| compound | symmetry | system | functional | remark | result |
|---|---|---|---|---|---|
| Ru(CH$_2$CHCHCH$_2$)(CO)(ads) → Ru(CH$_2$CHCHCH$_2$)(ads) + CO(ads) on Ru(0001) | - | - | harmonic transition-state theory on rev-vdW-DF2 | this method missed its lab check on barriers | log10(k$_1$/s⁻¹), forward step, T = 200 °C 4.5; log10(k$_1$/s⁻¹), forward step, T = 300 °C 6.1; log10(k$_1$/s⁻¹), forward step, T = 400 °C 7.2; log10 of the reverse rate constant in s⁻¹ at 300 °C, per site at unit coverages 7.3 |
| H-terminated 4H-SiC(0001) with bilayer steps | - | reaction H* + H* → H2(g) (recombinative desorption) at two neighbouring atoms of a step's edge (C-H and C-H), cell cross-section 2.62 nm² parallel to the surface | RPBE//r2SCAN+rVV10 | not checked against measurements | E$_{rxn}$ to fully separated products 3.93 eV |
| aqueous cleavage of the Si-O bond of SiF2-O in the ring SiF2O(SiH2O)3 (a cluster model of SiO2) by HF with H3O⁺ | - | explicit solvation by 3 extra waters, 1 molar etchant in preassociated form, associative channel | ωB97M-V/SMD//B3LYP-D4 | this method missed its lab check | third-step (Si–O bond scission) transition-state electronic energy relative to the reactants at infinite separation -25.9 kJ mol⁻¹; electronic energy of the product complex relative to the isolated reactants -44.6 kJ mol⁻¹ |
| S substituting for Si at the (011) twin boundary in MnP-type NiSi | - | 3.01 solute atoms per nm² | r2SCAN + Landauer transport | this method missed its lab check on pure metals' clean boundaries; may not be converged | increase in resistance-area product over the clean boundary 0.24 fΩ m²; ASR (area-specific resistance) 2.07 fΩ m²; mean electron reflection probability 53.9 %; Landauer conductance per unit area 0.2597 ×10¹⁵ S/m² |
| (OH + H)/Si$_{0.5}$Ge$_{0.5}$(100) (one Si–OH and one Ge–H per dimer, alternate sides of the row) | - | etch step (*Ge)(*GeH)(*Si)Si(OH) + HCl(g) → (*Ge)(*GeH)SiCl(OH) + *SiH (HCl breaking the Si-Si back bond), attack on the 2.36 Å bond of Si, initial distances to O, Si, Ge and Ge of 1.66, 2.36, 2.40 and 2.47 Å respectively, 1.22 nm² slab cell | r2SCAN+rVV10 | one random arrangement of the alloy | change in surface-normal dipole per cell at the TS vs. the pre-reaction surface (outward positive) -0.45 e Å; q$_{Hirshfeld}$(reacting Cl, TS) -0.17 e; q$_{Hirshfeld}$(reacting H, TS) -0.01 e; change in surface-normal dipole per cell with products adsorbed vs. the pre-reaction surface (outward positive) -0.27 e Å |
| ZrO$_2$ (polar orthorhombic Pca2₁) doped with Er on 6.25% of the cation sublattice and charge-balanced by vacancies on 1.56% of O sites | - | (111) film, ε$_{xx}$ = ε$_{yy}$ = +2%, single SQS cell (Zr$_{30}$Er$_2$O$_{63}$) | DFT (PBEsol) | not checked against measurements | average low-frequency dielectric constant at constant strain 30.7; static relative permittivity ε$_r$ along the film normal at constant strain 29.7; ⟨ε$_∞$⟩ 5.41; ε$_a$ at fixed strain (static, long axis) 23.7; ε$_b$ at fixed strain (static) 32.1; static dielectric constant along the polar c axis at fixed strain 36.3 |
| zinc-blende InP | F-43m | H on P's site | r2SCAN+rVV10 | - | shortest H–In bond length, q = +2 2.11 Å; H displacement from the ideal lattice site, charge state +2 0.85 Å; shortest H–In bond length, q = 0 1.95 Å; H displacement from the ideal lattice site, charge state 0 1.37 Å |
| freestanding (0001)-oriented film of wurtzite GaN (P63mc, 6 cation layers thick) | - | NH$_2$⁻/H⁺ adsorbed on the positive/negative polar surface, 3 of each per 2×2 supercell of area 35 Å² | r2SCAN+rVV10 | not checked against measurements; sensitive to the arrangement of H | vacuum level difference between the polar faces (positive minus negative) 1.42 eV |
| amorphous oxide with a metal composition of In:Ga:Zn = 10:1:1 | - | In atom (bonded to 6 O; 3.96 Å from the defect) at interstitial H (charge +1; as a hydroxyl; nearest metals Zn at 2.2 Å, In at 2.6 Å, In at 2.7 Å, In at 2.8 Å and In at 2.9 Å) | LAK on r2SCAN geometries | such values missed their lab check, which had only other elements; a learned potential made the glass | ¹¹⁵In quadrupolar coupling constant C_Q 80 MHz |
| gas-phase dissociation PtHMe3⁺ → PtMe3⁺ + H | - | - | ωB97M-V//ωB97X-D3(BJ) | not checked against measurements | ΔE of dissociation at 0 K 1.13 eV |
| Zn/Ta co-substituted wurtzite AlN with cation-site fractions of 25% Zn and 12.5% Ta | - | unstressed, disorder represented by a single Al$_{30}$Zn$_{12}$Ta$_6$N$_{48}$ quasirandom cell | HSE06 hybrid DFT | - | ε$_⊥$^S (static, E ⊥ c) 9.47; static dielectric constant along c at fixed strain 11.99 |
| bare amorphous InGaZnO4 | - | Cl atom (bonded to Si, and to Zn of the surface) of intact adsorbed SiH2Cl2, coverage 0.86 per nm² | r2SCAN on r2SCAN+rVV10 geometries | one small patch, and a learned potential made the glass; at best metastable, as a reacted form is lower | Bader effective charge of chlorine in the ground state -0.72 e; atoms-in-molecules (AIM) charge on Cl with the core vacancy present and its charge counted -0.01 e; adsorbate's uptake of Bader electrons in response to core ionisation (overstates the charge transfer) 0.17 |
| the gas-phase dissociative electron attachment e⁻ + GaHCl → GaH + Cl⁻ | - | - | ωB97M-V//ωB97X-D3(BJ) | not checked against measurements | thermochemical threshold at 0 K -0.71 eV |
| a-SiO$_2$ terminated by OH at an areal density of 4.1 nm⁻² | - | band of the Si-O stretch of OH bonded to Si (mixed with the motion of the slab's own bonds; one mode per cell) at the reacting site before the step O-H* + O-SiCl3* → (O)2SiCl2* + HCl (earlier: SiCl4 binds at O-H and loses Cl as HCl), cell covering 1.5 square nanometres | rev-vdW-DF2 | one small patch, and a learned potential made the glass | average length of the stretching bonds 1.641 Å |
| HfO$_2$ (amorphous, 6.7 surface OH per nm²) | - | F atom (bonded to C, and to Hf of the surface) of intact adsorbed CHF3, 0.84 nm⁻² coverage | r2SCAN ΔSCF on r2SCAN+rVV10 geometries | not checked against measurements; one small patch, and a learned potential made the glass | F 1s binding energy shift relative to F bonded to C in gas-phase CHF$_3$ -1.42 eV; initial-state F 1s chemical shift referenced to C-bonded F in the free CHF$_3$ molecule 0.30 eV; electronic relaxation part of the fluorine 1s XPS shift, referenced to F attached to C in CHF$_3$ vapour -1.72 eV |
| zinc-blende ZnS(110), with one H2S for each top Zn, a third of them split into SH and H | - | band of the rock of SH2 bonded to Zn (mixed with the wag of SH2 bonded to Zn; the higher in wavenumber of 2 such; one mode per cell), 1.2 nm² cell | r2SCAN+rVV10 | - | weight of the assigned motion in the band 61 % |